DFT results

Within DD-PBE0 on HSE06 geometries, the Nb_{Hf}–La_{Hf} pair in baddeleyite-type hafnium dioxide (charge -1, spin 1/2, about C1 symmetry, nucleus: Hf with 7 O at 2.05 to 2.23 Å, 3.38 Å from the atom with the most spin) (remark: hardly checked against measurements for such a metal; the isotropic part lacks core polarization) is found to have an A_iso(¹⁷⁷Hf) of 17.7 MHz and a ¹⁷⁷Hf anisotropic hyperfine parameter b (A∥ = a + 2b) of 0.39 MHz.